Simulation summary

TaNb3AsBi3 (Pmm2) (-1.2% uniaxial strain along [010]) was studied in r2SCAN meta-GGA, where its lowest optical phonon at the zone centre (negative if imaginary) equals 41.44 cm⁻¹.